Computed values

When Pt₂CoNi₃Cu₆ in Cm, monoclinic is calculated with r2SCAN, the electronic DOS in a window of about ±0.4 eV centered on the Fermi energy is 0.717 states/eV per atom, the spin polarization near the Fermi level is -44.73 %, the largest local magnetic moment (spin contribution) is 2.087 μB and the alloy formation enthalpy from the Amm2 parent compounds PtNi₂Cu₃ and PtCo₂Cu₃ is 2.135 meV atom⁻¹. We ran HSE06 on Ga5Al2As6Sb in R3m and found that its calculated maximum gap around the Fermi energy is 0.649 eV and its calculated energy gap between occupied and unoccupied states is 0.649 eV. When a Ni dopant on a Sn site in CoSn₂ in I4/mcm, tetragonal (25% Ni) is calculated with TM, the electronic DOS in a window of about ±0.4 eV centered on the Fermi energy is 0.761 states/eV per atom. When a neutral In-on-Ga antisite (site 2 of 2) in In₃Ga₂Al₂P₇ in R3m, rhombohedral (42-atom cell, from the pure elements) is calculated with MACE-MPA-0 (machine-learned potential), the E_form is 0.4 eV. We ran r2SCAN on a Ni dopant on a Pt site in La₂PtAuZn₄ in Amm2, orthorhombic (1 in 4) and found that its energy of substitution is 1.7 eV. When a (110)-oriented film of PtGe₂ (about 11 Å thick, with Ni for the outermost Pt) is calculated with r2SCAN, the electronic DOS in a window of about ±0.2 eV centered on the Fermi energy is 0.345 states/eV per atom. When the (112̄0) face of Zr₄SiC₂P in P6̄m2, hexagonal (6.7 Å film) is calculated with PET-OMat-S (machine-learned potential), the γ_surf is 1.7 J m⁻². When the (101̄0) face of In₂Sn₇ in P3̄1m, trigonal (4.9 Å film) is calculated with LDA (remark: doubtful: it includes the strain energy of another functional's geometry), the γ_surf is 0.5 J m⁻². We ran r2SCAN on a neutral Se vacancy (site 5 of 5) in ZrTa2Pt2Se10 in P-3m1 (45-atom cell, from the pure elements) (remark: doubtful: it includes the strain energy of another functional's geometry) and found that its E_form is 1.8 eV. We ran optPBE-vdW on In substituting for Al in Ta2NiAl3 in R-3m (1 in 12) and found that its electronic DOS in a window of about ±0.4 eV centered on the Fermi energy is 0.574 states/eV per atom. When neutral interstitial P in Ga₄P₃Sb in P3m1, trigonal (32-atom cell) is calculated with HSE06, the calculated energy gap between occupied and unoccupied states is 0.000 eV. We ran PET-OMat-S (machine-learned potential) on a neutral Zn-on-Cr antisite in MnZnCr₄S₈ in F4̄3m, cubic (28-atom cell, from the pure elements) and found that its E_form is 0.9 eV. When Cs₂CuAuCl₂Br₄ in I4/mmm, tetragonal is calculated with PET-MAD-S 1.6+D3(BJ) (machine-learned potential), the bulk modulus is 18 GPa. When the (001) face of CsAlSe₂ in C2/c, monoclinic (16.6 Å film) is calculated with HSE06, the γ_surf is 0.4 J m⁻². We ran r2SCAN on a Sc dopant on a Hf site in vacancy-ordered double perovskite Rb₂HfCl₆ in Fm3̄m, cubic (1 in 4) and found that its a-axis lattice constant is 10.16 angstrom, its mean distance between the dopant and its 6 nearest neighbours is 2.478 angstrom and its lattice volume change on a per-atom basis is -0.796 %. We ran TASK on a neutral H interstitial in SrBeAsH in P3m1 (36-atom cell) and found that its M_tot per cell is 1 μB and its largest local magnetic moment (spin contribution) is 0.096 μB.